Simulation summary

## gaseous SbH2, name: antimony dihydride
binary-encounter-Bethe (BEB) theory on Hartree-Fock orbitals with an ωB97M-V threshold results
remark: not checked against measurements
⟨σ_ion v⟩ for Maxwellian electrons at kT_e = 2 eV: 4.3e-16 m³/s
⟨σ_ion v⟩ for Maxwellian electrons at kT_e = 3 eV: 2.7e-15 m³/s
⟨σ_ion v⟩ for Maxwellian electrons at kT_e = 5 eV: 1.4e-14 m³/s
⟨σ_ion v⟩ for Maxwellian electrons at kT_e = 10 eV: 5.7e-14 m³/s

## gaseous CuCp(NCMe), name: (acetonitrile)(cyclopentadienyl)copper
binary-encounter-Bethe (BEB) theory on Hartree-Fock orbitals with an ωB97M-V threshold results
remark: not checked against measurements; Hartree-Fock's electronic state may differ from DFT's
⟨σ_ion v⟩ for Maxwellian electrons at kT_e = 2 eV: 1.8e-15 m³/s
⟨σ_ion v⟩ for Maxwellian electrons at kT_e = 3 eV: 8.1e-15 m³/s
⟨σ_ion v⟩ for Maxwellian electrons at kT_e = 5 eV: 3.5e-14 m³/s
⟨σ_ion v⟩ for Maxwellian electrons at kT_e = 10 eV: 1.5e-13 m³/s